DFT results

LiPt₈ [#139] by HISS => calculated energy band gap 0.00 eV
NaLi2Y3S6 [C2/m] by HSE06 => calculated energy band gap 3.08 eV
BeZnSn2As4 [I-42m] by PBEsol+D3 => calculated energy band gap 0.17 eV
CuAg₄Cl₅ [#160] by AM05 => calculated energy band gap 0.64 eV
ZnNiCo₂Sc₄ [#166] by r2SCAN => calculated energy band gap 0.00 eV
C14H8S2 [P21/c], at 2 GPa by GW (G0W0@PBEsol) => calculated energy band gap 3.77 eV
C₅FeO₅ [#15], (100) plane strained biaxially by -1.2% by rVV10 => calculated energy band gap 3.35 eV
GaIn₃N₄ [#166], under an applied pressure of 5 GPa by HSE06 => calculated energy band gap 1.65 eV